Simulation summary

DFT-HSE06 predicts that Al substituting for Zr neighboring W substituting for Hf in HZO (Pc, monoclinic) (polar orthorhombic phase, Hf and Zr in alternate (001) planes, charge -1, spin 1, about C1 symmetry, nucleus: W with 7 O at 2.02 to 2.27 Å, part of the defect and with the most spin) (remark: transition-metal guests' couplings missed their lab check; much of the isotropic part may be the PAW potential's error; the PAW potential made test molecules' isotropic parts too large; the orbital term is left out, and may be large; the isotropic part lacks core polarization; in a test radical the isotropic part was over 25% off the all-electron value) has a tungsten-183 principal hyperfine parameter of least magnitude of -165 MHz, a ¹⁸³W hyperfine tensor principal value of intermediate magnitude of -189 MHz and an A(¹⁸³W) principal value (largest in magnitude) of -194 MHz.

r2SCAN+rVV10 predicts that the band of the antisymmetric deformation of CH3 bonded to Al (2 modes per cell) at the reacting site after the step AlMe3 → AlMe2* + Me* on clean (0001) surface of ruthenium (1.0 nm² per periodic cell) (remark: not checked against measurements; the product may have lower forms) has a surface-normal component of the infrared intensity per cell of 0.2 km/mol.

DD-r2SCAN predicts that Ca on Ga's site next to P on N's site in wurtzite GaN (P63mc) (net spin 0 μB at charge +1 and 1 μB at charge 0, in a metastable form at charge 0) (remark: a lower electronic state was found; such values missed their lab check) has an Eem for electron capture at q = +1 (vertical, if radiative) of 0.09 eV and a vertical optical ionization energy, hole to the valence band, initial charge state +1 of 3.61 eV.

PBEsol ΔSCF on r2SCAN+rVV10 geometries predicts that a C atom (in C6H14O2Ti; bonded to 3 H and C; 3.6 Å above the adsorbate-free surface's top heavy atom; one of 2 alike) of the adsorbed product of the step O-H* + O-Ti(OiPr)3* → (O)2Ti(OiPr)2* + iPrOH (earlier: Ti(OiPr)4 binds at O-H and loses OiPr as iPrOH) on hydroxylated monoclinic HfO2(-111), with 2.3 terminal OH and 2.3 bridging OH per nm² (coverage 0.76 per nm²) (remark: its lab check passed, but had no case like this; the product may have lower forms) has a C 1s BE (vs. E_vac of the adsorbate-free surface, one-point calibration to experiment) of 289.99 eV.

r2SCAN + Kubo-Greenwood on PBEsol geometries gives randomly located scandium vacancy defects (V_Sc) in Sc2Al (P6_3/mmc, hexagonal) (5.9 defects per 100 lattice sites, i.e. 9% of the Sc sublattice, static lattice, directionally averaged) (remark: many defects may have changed form on relaxing) a residual (zero-temperature) resistivity of 164 μΩ-cm and a residual electrical resistivity normalized by defect concentration of 28 μΩ cm per % of sites.

DFT-r2SCAN predicts that an ordered alloy with S substituting for 1 of 16 Si atoms in silicon (Fd-3m, cubic) (R3m Si15S cell, zero net charge, [111] tensile loading, transverse and shear stresses relaxed) (remark: the cell distorts with no load, and only one orientation of that was followed; a metastable form, as the cell has a lower one with no load) has a true axial stress σt under 1% tensile strain of 1.55 GPa, a true axial stress σt under 2.5% tensile strain of 3.81 GPa, a true axial stress σt under 5% tensile strain of 7.33 GPa and a true axial stress σt under 7.5% tensile strain of 10.5 GPa.

HSE06 on r2SCAN+rVV10 geometries gives the 180° domain wall on (010) in polar orthorhombic (Pca21) Zr0.929Ti0.071O2 (inverted tetragonal order, polar layers lined up across the wall, wall region of Pbca type, single disorder realization, 168 sites) (remark: not checked against measurements) a domain wall formation energy per unit area of 8 mJ/m².

DD-r2SCAN predicts that B substituting for C in 3C-silicon carbide (M_tot = 2 μ_B at q = +1, M_tot = 1 μ_B at q = 0) (remark: such values missed their lab check) has an emission bandwidth at 0 K for electron capture by a center of charge +1 of 0.39 eV.

HSE06-D3(BJ)//r2SCAN+rVV10 predicts that the reaction SiH3(NiPr2) → SiH3* + NiPr2* (dissociative adsorption) on bare (10-10)-oriented wurtzite ZnO substrate (in-plane supercell area 1.34 nm²) (remark: not checked against measurements; charge probably enters the slab's conduction band, so it's sensitive to the k-mesh and method; other bonds change too; the path was followed in a higher electronic state) has an overall reaction energy, from the separated reactants to the product of -0.87 eV.

TASK on r2SCAN+rVV10 geometries gives a parallel-plate capacitor of wurtzite-type Al0.67Sc0.33N(0001) with both Pt(111) plates grounded (8 cation planes thick, ordered alloy with zigzag chains of the rarer cation, fcc Pt strained to fit the film, abrupt single-domain model, with Sc in place of all the outermost cations at its top interface, polarized toward the top interface) (remark: not checked against measurements) an electron barrier shift ΔΦe at the upper interface (nonstoichiometric minus stoichiometric) of 0.91 eV.

HSE06 on r2SCAN geometries predicts that an O atom (bonded to 4 Zn; 2.69 Å from the defect) at an O vacancy holding two H (charge 0; as two H on metals; the missing O was bonded to 4 Zn; nearest metals Zn at 1.7 Å, Zn at 2.0 Å, Zn at 2.5 Å, Zn at 3.1 Å and Zn at 3.4 Å) in amorphous In-Zn oxide (In:Zn = 1:3) (remark: such values missed their lab check; a learned potential made the glass; includes a lasting rearrangement of the glass) has a ¹⁷O quadrupole coupling C_Q (eQV_zz/h) of -3.20 MHz.

r2SCAN + T-matrix predicts that Sn on Al's site in wurtzite AlN (P63mc) (charge -1) (remark: not checked against measurements; the defect's scattering is probably a little low; a charged defect's resonance can depend on the cell's size) has a lowest phonon scattering resonance frequency (sharp or broad) from phase-shift analysis of 2.4 THz.

harmonic transition-state theory on RPBE//rev-vdW-DF2 gives cleavage of SiCl4* into SiCl3* + Cl* on a Mo3Si(110) slab terminated by Si and pre-covered by 3.7 N(CH3)2 per nm² (slab cell with a surface area of 1.35 nm²) (remark: the search may have missed a lower arrangement of the layer; DFT didn't follow the whole path; may be too fast, as any rise to the separated fragments isn't counted; the reactant is unbound in this method, so this means little) a log10 of the rate constant of the forward reaction in s⁻¹ at 200 °C of -15.8, a log10 of the rate constant of the forward reaction in s⁻¹ at 300 °C of -11.1 and a log10 of the rate constant of the forward reaction in s⁻¹ at 400 °C of -7.7.

r2SCAN+rVV10 predicts that an isolated Al2O3(010) slab of 10 cation layers built from the θ phase (C2/m) (indexed with a = 11.8 Å, b = 2.9 Å, c = 5.6 Å, coverage of 3 HF per 64 Å² on each surface) (remark: not checked against measurements) has an average M–OH bond length for surface OH coordinated to 2 cations of 1.85 Å and a Bader group charge averaged over surface OH species with 2-fold cation coordination of -0.85 e.

DFT-HSE06 predicts that interstitial H in amorphous In2O3 (in cells of 150 atoms) (remark: a learned potential made the glass; the activation energy is too high, to judge by measurements on In-Ga-Zn oxides) has a standard deviation across samples of the long-range diffusion barrier starting from the lowest-energy site, charge +1 of 0.10 eV.

DD-PBE0 on HSE06 geometries predicts that Al substituting for Mg neighboring a Mg vacancy defect in magnesia (charge 0, spin 1/2, about Cs symmetry, nucleus: Mg with 6 O at 2.04 to 2.14 Å, 2.14 Å from the atom with the most spin, mean of 2 alike) (remark: HSE06, which gave the structure, may spread the hole too far; its structure isn't quite that of the measured centre) has a CQ(²⁵Mg) of -3.70 MHz and a spin-up minus spin-down electron count in the atom's Voronoi cell of -0.005 electrons.

r2SCAN+rVV10 on r2SCAN geometries predicts that amorphous Al2O3 with one added Ag atom (q = +1, cell-to-cell mean) (remark: not checked against measurements; a learned potential made the glass; a lower path may be missing; the glass settles at the lowest site, which raises the barrier) has a barrier to diffuse 10 Å from its lowest-energy site of 2.53 eV.

r2SCAN+rVV10 predicts that one Nb adatom on O/TiN(111) (θ_O = 1 ML, O on the sites of the next N layer) (no reaction with the surface) (remark: this method missed its lab check; an idealized termination) has an Eb = E_slab + E_atom − E_slab+atom of 4.95 eV.

HSE06 on r2SCAN geometries predicts that an O atom (bonded to 2 Ga and 1 Zn; 2.63 Å from the defect) at an O vacancy (charge 0; the missing O was bonded to 2 Ga and 1 Zn; nearest metals Ga at 1.4 Å, Ga at 1.6 Å, Zn at 2.3 Å, Ga at 2.8 Å and Ga at 3.2 Å) in amorphous gallium zinc oxide with an atomic Ga:Zn ratio of 5:1 (remark: such values missed their lab check; a learned potential made the glass) has a ¹⁷O quadrupole coupling C_Q (eQV_zz/h) of 6.02 MHz.

PBEsol ΔSCF on r2SCAN+rVV10 geometries predicts that a Mo atom (in Cl3Mo; bonded to 3 Cl, and to 4 Cu of the surface) of the adsorbed product of the step MoCl4* → MoCl3* + Cl* (earlier: MoCl5 dissociates at its bond to Cl) on clean (111) surface of copper (adsorbate coverage of 1.14 per nm²) (remark: its lab check passed, but had no case like this; its calibration, in a metal, may not carry over; the product may have lower forms; about the mean of a spin-split line; less sure for a transition metal in a compound) has a Mo 3d5/2 BE (vs. EF, one-point calibration to experiment) of 228.03 eV.

HSE06-D3(BJ) on r2SCAN+rVV10 geometries gives one S atom on free-standing monolayer h-BN with a four-atom hole (one N and its three neighbours) (at the transition state for passing through) (remark: bonds of the sheet break open; the top is no saddle, but the path's highest minimum) a net spin moment of 0.00 μ_B, a largest opposing on-site moment, absolute value inside the PAW augmentation sphere of 0.56 μ_B, a μ_max (PAW sphere) of 0.57 μ_B and a calculated zone-center energy gap in a periodic sheet of 68 atoms of 1.45 eV.

ωB97M-V/C-PCM//B3LYP-D4 predicts that the aqueous oxidation of the Si-C bond of SiF3-CH2SiH3 (a cluster model of SiC or SiCO) by H2SO5 (3 further explicit waters, etchant at 1 mol/L, its parts already together, multistep oxidation) (remark: this method missed its lab check; probably too high, as this functional overestimates saddles with a long O-O bond) has a ΔG‡_TS2 vs. infinitely separated reactants, C-O formation, Si-C and O-O scission, H transfer, 25 °C of 167.6 kJ mol⁻¹.

rev-vdW-DF2 predicts that Al(CH2CHCH2)(C2H5)2 adsorbed on Al-terminated Ni2Al3(10-11) has a change in zero-point energy upon adsorption of -0.04 eV, a q_Bader(ads) of -1.85 e, a work function change upon adsorption at one adsorbate per 1.21 nm² of -0.01 eV and a highest adsorbate normal-mode frequency (harmonic approximation) of 2984 cm-1.

r2SCAN+rVV10 gives SiHMe3 adsorbed on Si0.5Ge0.5(100), with OH on each dimer's Si and H on its Ge, on alternate sides of the row (molecular adsorbate, areal density 0.82 nm⁻²) (remark: one random arrangement of the alloy; at best metastable, as a reacted form is lower in r2SCAN+rVV10) a total Bader charge summed over the adsorbate atoms, net of nuclear charge of 0.01 e and a vacuum level shift upon adsorption of -0.03 eV.